Simulation summary

According to PET-OMat-S (machine-learned potential), TaNb2CN2 in Immm has a ΔEf of -0.84 eV/atom.

According to DFT (PBE), YPbPSe in P4/mmm has a ΔEf of -1.00 eV/atom.

At the DFT (PBEsol) level, TiAl3O6 in R3 shows a ΔEf of -3.02 eV/atom.

According to DFT (PBE), ordered Ge0.5Si4.5C in P3m1 has a ΔEf of 0.34 eV/atom.